First-principles data

CAM-B3LYP predicts that CsAs4N3O6 in P6/mmm (shear strain of +1.8% between the [1-100] and [11-20] directions) has a calculated smallest direct gap of 7.511 eV.